Within r²SCAN+SOC, CaTaN$_2$ (space group R$\bar{3}$m, rhombohedral) is found to have a near-Fermi-level density of states (DOS, window half-width ≈ 0.2 eV) of 0.324 states/eV per atom and an average band velocity magnitude at E$_F$ of 5.855 10⁵ m/s.
Within HSEsol, a (100) thin film of VTaC$_2$ (about 13 Å thick, with Nb for the outermost V) is found to have a near-Fermi-level density of states (DOS, window half-width ≈ 0.2 eV) of 0.270 states/eV per atom.
Within r²SCAN+D3(BJ)-ATM, Zr$_2$Sn (space group P6$_3$/mmc, hexagonal) (remark: doubtful) is found to have a near-Fermi-level density of states (DOS, window half-width ≈ 0.2 eV) of 0.286 states/eV per atom.
Within vdW-DF-cx, Ru$_3$CoAl$_4$ (space group I4/mmm, tetragonal) is found to have a near-Fermi-level density of states (DOS, window half-width ≈ 0.2 eV) of 0.669 states/eV per atom.
A (100) slab of Ni$_7$Zn$_3$ (space group C2/m, monoclinic) (12.4 Å film) was studied in HSE12s (remark: doubtful: the run may have ended in a false, metastable or unconverged electronic or spin state), where its near-Fermi-level density of states (DOS, window half-width ≈ 0.2 eV) equals 0.204 states/eV per atom, its spin polarization P close to the Fermi level equals 2.16 % and its largest local spin magnetic moment μ$_{spin}$ equals 1.032 μ_B.
Ta2W4Mo (space group Cm) was studied in DFT (r2SCAN), where its near-Fermi-level density of states (DOS, window half-width ≈ 0.2 eV) equals 0.373 states/eV per atom.
A (100) thin film of ZrAu$_2$ (about 7 Å thick, with Ag for the outermost Au) was studied in HSE12s, where its near-Fermi-level density of states (DOS, window half-width ≈ 0.2 eV) equals 0.835 states/eV per atom.
The (110) surface of In4SnTe5 (space group I4/mmm) (12.4 Å film) was studied in mBEEF, where its near-Fermi-level density of states (DOS, window half-width ≈ 0.2 eV) equals 0.425 states/eV per atom.
Within r²SCAN+SOC, LaY$_4$Al$_2$ (space group R$\bar{3}$m, rhombohedral) is found to have a near-Fermi-level density of states (DOS, window half-width ≈ 0.2 eV) of 0.821 states/eV per atom.
Within DFT-PBEsol, a (100) slab of Hf$_2$PdSi$_2$ (space group Immm, orthorhombic) (3.8 Å film) is found to have a near-Fermi-level density of states (DOS, window half-width ≈ 0.2 eV) of 0.972 states/eV per atom.
Within DFT-PBEsol, Au$_4$Cu$_3$ (space group I4/mmm, tetragonal) is found to have a near-Fermi-level density of states (DOS, window half-width ≈ 0.2 eV) of 0.300 states/eV per atom, a G$_{VRH}$ of 26.19 GPa, a modulus of elasticity (Hill average) of 74.74 GPa, an elastic constant C$_{11}$ of 186.9 GPa, an elastic constant C$_{12}$ of 161.6 GPa and an elastic constant C$_{13}$ of 167.5 GPa.
The (100) surface of Pt4Pd3Sb (space group I4/mmm) (9.9 Å film) was studied in HSE12s, where its near-Fermi-level density of states (DOS, window half-width ≈ 0.2 eV) equals 0.662 states/eV per atom.